Calculations on Ta8Tc (I4/mmm) with r2SCAN yield a 5d orbital population per Ta atom (occupied states) of 4.0, an occupied Ta 5d band center relative to the Fermi level of -1.87 eV, a 4d orbital population per Tc atom (occupied states) of 6.1 and an occupied Tc 4d band center relative to the Fermi level of -2.32 eV.